Calculated properties

We ran SevenNet-0 (machine-learned potential) on PtPdAg4 in No. 47 and found that its Hill-averaged shear modulus GH is 23.42 GPa, its VRH-averaged elastic modulus E is 65.76 GPa, its Hill-averaged Poisson ratio is 0.404, its longitudinal wave speed cL in a polycrystal is 3.497 km/s, its transverse wave speed cT in a polycrystalline solid is 1.403 km/s and its θD from the mean sound velocity is 183.8 K. We ran MACE-MPA-0 (machine-learned potential) on CsRbHg2Bi2 in No. 99 and found that its Hill-averaged shear modulus GH is 6.07 GPa, its VRH-averaged elastic modulus E is 15.81 GPa, its elastic stiffness constant C11 is 23.99 GPa, its elastic stiffness constant C12 is 5.09 GPa, its elastic stiffness constant C13 is 10.25 GPa and its elastic stiffness constant C33 is 21.05 GPa. When ScInY2N4 in No. 12 is calculated with GGA-PBEsol, the Hill-averaged shear modulus GH is 108.4 GPa, the VRH-averaged elastic modulus E is 270.7 GPa, the Hill-averaged Poisson ratio is 0.249, the longitudinal wave speed cL in a polycrystal is 7.196 km/s and the transverse wave speed cT in a polycrystalline solid is 4.162 km/s. We ran GGA-PBEsol on MgTaIrZn in No. 216 and found that its Hill-averaged shear modulus GH is 62.69 GPa, its VRH-averaged elastic modulus E is 168.3 GPa, its elastic stiffness constant C11 is 213.9 GPa, its elastic stiffness constant C12 is 159.9 GPa, its elastic stiffness constant C44 is 108.9 GPa and its Hill-averaged Poisson ratio is 0.342. When Hg4SeTe3 in R3m is calculated with GGA-PBEsol, the Hill-averaged shear modulus GH is 13.86 GPa, the VRH-averaged elastic modulus E is 37.60 GPa, the elastic stiffness constant C11 is 66.80 GPa, the elastic stiffness constant C12 is 34.18 GPa, the elastic stiffness constant C13 is 29.84 GPa and the elastic stiffness constant C33 is 71.73 GPa. When Ba2SCl2 in No. 164 is calculated with rVV10, the Hill-averaged shear modulus GH is 14.72 GPa, the VRH-averaged elastic modulus E is 38.97 GPa, the elastic stiffness constant C11 is 56.55 GPa, the elastic stiffness constant C12 is 32.00 GPa and the elastic stiffness constant C13 is 29.42 GPa. When Sc3AsS2 in No. 164 is calculated with PET-OMat-S (machine-learned potential), the Hill-averaged shear modulus GH is 53.07 GPa, the VRH-averaged elastic modulus E is 133.9 GPa, the elastic stiffness constant C11 is 160.8 GPa, the elastic stiffness constant C12 is 51.88 GPa, the elastic stiffness constant C13 is 68.82 GPa and the elastic stiffness constant C33 is 142.8 GPa. When half-Heusler TiIrAs in No. 216 is calculated with PET-OMAD-S (machine-learned potential), the Hill-averaged shear modulus GH is 49.03 GPa, the VRH-averaged elastic modulus E is 133.0 GPa, the elastic stiffness constant C11 is 197.0 GPa, the elastic stiffness constant C12 is 132.9 GPa, the elastic stiffness constant C44 is 65.16 GPa and the Hill-averaged Poisson ratio is 0.356. We ran GGA-PBEsol on InGa2B2As5 in No. 160 and found that its Hill-averaged shear modulus GH is 45.01 GPa, its VRH-averaged elastic modulus E is 113.5 GPa, its elastic stiffness constant C11 is 129.0 GPa, its elastic stiffness constant C12 is 49.30 GPa, its elastic stiffness constant C13 is 42.08 GPa and its elastic stiffness constant C33 is 193.0 GPa. When PtPbF6 in R-3 is calculated with PET-OMat-S (machine-learned potential), the Hill-averaged shear modulus GH is 9.97 GPa, the VRH-averaged elastic modulus E is 23.48 GPa, the elastic stiffness constant C11 is 23.53 GPa, the elastic stiffness constant C12 is -2.68 GPa, the elastic stiffness constant C13 is 13.06 GPa and the elastic stiffness constant C33 is 33.87 GPa. When calcium selenate in No. 141 is calculated with GGA-PBEsol, the Hill-averaged shear modulus GH is 30.26 GPa, the VRH-averaged elastic modulus E is 79.56 GPa, the elastic stiffness constant C11 is 126.0 GPa, the elastic stiffness constant C12 is 18.89 GPa and the elastic stiffness constant C13 is 47.58 GPa. When SrCa2Ag in No. 99 is calculated with PET-OMat-S (machine-learned potential), the Hill-averaged shear modulus GH is 9.82 GPa, the VRH-averaged elastic modulus E is 25.14 GPa, the elastic stiffness constant C11 is 36.23 GPa, the elastic stiffness constant C12 is 9.15 GPa, the elastic stiffness constant C13 is 14.10 GPa and the elastic stiffness constant C33 is 25.34 GPa.